Fe1 Si1 U1 (Pnma, #62) by DFT-HSE06 -> density of states within about 0.4 eV of the Fermi level 0.932 states/eV per atom
S1 Zr2 (Cmcm, #63) by DFT-HSE06 (remark: doubtful: the average over energy may be far from the value at the Fermi level itself, and can even change the other way) -> density of states within about 0.4 eV of the Fermi level 0.348 states/eV per atom
CrPd3Au2 (P2/m), Fe substituting for Cr, 1 in 4 by DFT-r2SCAN -> density of states within about 0.4 eV of the Fermi level 0.744 states/eV per atom, spin polarisation near the Fermi level -24.35 %, net spin moment of the cell 0.445 μB, largest spin moment on one atom 3.607 μB
LaAg (Pnma) by DFT-r2SCAN -> density of states within about 0.4 eV of the Fermi level 0.929 states/eV per atom
Ca1 Mg5 Y4 (P4/mmm, #123) by DFT (LDA) -> density of states within about 0.4 eV of the Fermi level 0.983 states/eV per atom
Au1 Cu2 La2 (P4/mbm, #127), Cd on the Cu site (CdCu), 1/12 substitution by DFT-PBEsol -> density of states within about 0.4 eV of the Fermi level 0.827 states/eV per atom
La6 P2 S3 Si1 (C2/m, #12), neutral antisite Si on the P sublattice (SiP), supercell size: 36 atoms by DFT-HSE06 -> density of states within about 0.4 eV of the Fermi level 0.244 states/eV per atom
Fe1 Pt2 (I4<sub>1</sub>/amd, #141) by DFT (LDA) -> density of states within about 0.4 eV of the Fermi level 0.907 states/eV per atom, spin polarisation near the Fermi level -29.35 %, largest spin moment on one atom 2.931 μB
Br1 Cl5 Rb2 V1 (I4mm, #107) by vdW-DF-cx -> density of states within about 0.4 eV of the Fermi level 0.447 states/eV per atom, spin polarisation near the Fermi level 99.54 %, largest spin moment on one atom 1.028 μB
Ag1 Mg4 Y1 (Pmma, #51), Ca on the Mg site (CaMg) (next to 2 Ag, 8 Mg and 2 Y), 1/16 substitution by AM05 -> density of states within about 0.4 eV of the Fermi level 0.558 states/eV per atom
Al3 Cu2 Pd1 Zr3 (P31m, #157) by HISS -> density of states within about 0.4 eV of the Fermi level 0.374 states/eV per atom
L12-ordered CoPt<sub>3</sub> by DFT (LDA) -> density of states within about 0.4 eV of the Fermi level 1.389 states/eV per atom, spin polarisation near the Fermi level -41.62 %, largest spin moment on one atom 1.746 μB; vs experiment: ordered moment 1.64 μB (Cu3Au type, for Co, atomically ordered)
P2 Pd8 Sb1 (C2/m, #12) by HISS -> density of states within about 0.4 eV of the Fermi level 0.268 states/eV per atom
TiMoReS6, neutral Mo-on-S antisite (next to 2 Mo and 1 Ti) in a sheet, 27-atom cell by optB88-vdW -> density of states within about 0.4 eV of the Fermi level 0.226 states/eV per atom
Ti2AlC MAX phase (P63/mmc), Pt substituting for Ti, 25% Pt by r2SCAN+SOC -> density of states within about 0.4 eV of the Fermi level 0.470 states/eV per atom
Pd2AuGa2 (P4/mbm), Cd substituting for Au, 1 in 6 by BEEF-vdW (remark: doubtful) -> density of states within about 0.4 eV of the Fermi level 0.274 states/eV per atom
Ba1 Si1 Zn1 (P6<sub>3</sub>/mmc, #194) by HISS -> density of states within about 0.4 eV of the Fermi level 0.144 states/eV per atom
Ir9 Pt1 W2 (P4/mmm, #123), neutral W vacancy (VW), supercell size: 48 atoms by DFT-HSE06 -> density of states within about 0.4 eV of the Fermi level 0.529 states/eV per atom
Al8 C3 N4 (R-3m, #166) by HISS -> density of states within about 0.4 eV of the Fermi level 0.064 states/eV per atom
beta-tantalum heminitride, As on the N site (AsN) (site 2 of 2), 1/9 substitution by HISS -> density of states within about 0.4 eV of the Fermi level 0.284 states/eV per atom
V3Co (Pm-3n), Bi substituting for V, 1 in 24 by DFT-PBEsol (remark: doubtful: the average over energy may be far from the value at the Fermi level itself, and can even change the other way) -> density of states within about 0.4 eV of the Fermi level 1.052 states/eV per atom
Cl6 Cs2 Na1 Yb1 (Fm-3m, #225), Sr on the Na site (SrNa), 1/4 substitution by rev-vdW-DF2 -> density of states within about 0.4 eV of the Fermi level 0.402 states/eV per atom
LaScCu4 (P6/mmm) by DFT-PBEsol -> density of states within about 0.4 eV of the Fermi level 0.688 states/eV per atom
NbTi5Si6 (Immm), neutral Ti vacancy (site 2 of 3), 24-atom cell by DFT-PBEsol (remark: doubtful: the average over energy may be far from the value at the Fermi level itself, and can even change the other way) -> density of states within about 0.4 eV of the Fermi level 0.610 states/eV per atom